First-principles data

r2SCAN+U run on Cr2NbO6 in P21 finished: density = 5.09 g/cm³, energy above competing phases = 11 meV/atom, states at Fermi level = 0.25 per eV per atom
r²SCAN run on Sc3InN4 in P4/nmm finished: density = 5.43 g/cm³, energy above competing phases = 50 meV/atom, cohesive energy = 5.81 eV/atom
r²SCAN run on ScIn5O4 in P2/m finished: density = 6.44 g/cm³, energy above competing phases = 65 meV/atom, cohesive energy = 4.41 eV/atom, states at Fermi level = 0.16 per eV per atom
r²SCAN run on Ca3SiSe5 in Pmn21 finished: density = 3.59 g/cm³, energy above competing phases = 77 meV/atom, cohesive energy = 4.26 eV/atom
r²SCAN run on Hf2Mn4Zn3C3 in C2/c finished: density = 8.95 g/cm³, energy above competing phases = 91 meV/atom, cohesive energy = 4.75 eV/atom, states at Fermi level = 0.10 per eV per atom
r²SCAN run on CoTiN in P4/nmm finished: density = 6.56 g/cm³, energy above competing phases = 89 meV/atom, cohesive energy = 5.94 eV/atom, states at Fermi level = 0.42 per eV per atom
r²SCAN run on kappa-Ga2O3 in Pna21 finished: density = 6.13 g/cm³, cohesive energy = 4.91 eV/atom; vs lab value: Ga2O3 (alpha, R-3c): density = 6.44 g/cm³; Ga2O3 (β, monoclinic, C2/m): cohesive energy = 4.9031 eV per atom (0 K)
r²SCAN run on Ni3Cu in I4/mmm finished: density = 9.29 g/cm³, energy above competing phases = 41 meV/atom, cohesive energy = 4.42 eV/atom, states at Fermi level = 0.84 per eV per atom